Calculated properties

Formula  Symmetry  Functional  Result
CuWO3F2  P21/m  r2SCAN  ⟨V_Bader⟩(Cu) 9.8 Å3; ⟨V_Bader⟩(W) 9.0 Å3; ⟨V_Bader⟩(O) 14.8 Å3; ⟨V_Bader⟩(F) 12.8 Å3
GeOSe  P21/c  r²SCAN+rVV10  CBM effective mass 0.34 m₀
tetragonal La₄ScZn₅  P4/mmm, tetragonal  r2SCAN  real dielectric function ε1(633 nm) -5.3; imaginary part of the dielectric constant at a wavelength of 633 nm 19
tetragonal InGa₅Al  P4/mmm, tetragonal  r2SCAN  stiffness coefficient c11 75.9 GPa; stiffness coefficient c12 34.4 GPa; stiffness coefficient c13 46.7 GPa; stiffness coefficient c33 69.2 GPa; stiffness coefficient c44 7.3 GPa; stiffness coefficient c66 8.3 GPa
triclinic Dy₆NiCl₁₀  P1̄, triclinic  r²SCAN+rVV10  number of electrons in occupied 5d states per Dy atom 1.8; occupied Dy 5d band centre relative to the VBM -3.15 eV; number of electrons in occupied 3d states per Ni atom 8.6; occupied Ni 3d band centre relative to the VBM -2.62 eV; number of electrons in occupied 3p states per Cl atom 5.4; occupied Cl 3p band centre relative to the VBM -5.84 eV
cubic Ra₂CeIrO₆  Fm3̄m, cubic  r2SCAN  imaginary dielectric function ε2 (interband only) at 0.5 eV 0.28; imaginary dielectric function ε2 (interband only) at 0.75 eV 0.04; imaginary dielectric function ε2 (interband only) at 1 eV 0.06; imaginary dielectric function ε2 (interband only) at 1.25 eV 2.0; imaginary dielectric function ε2 (interband only) at 1.5 eV 5.2; imaginary dielectric function ε2 (interband only) at 2 eV 2.7
AcFeO3  Pm-3m  HSE06  calculated smallest direct gap 3.85 eV; calculated band gap including spin-orbit coupling 3.68 eV
CoNi3Cu  R3m  r2SCAN  calculated electronic band gap 0.00 eV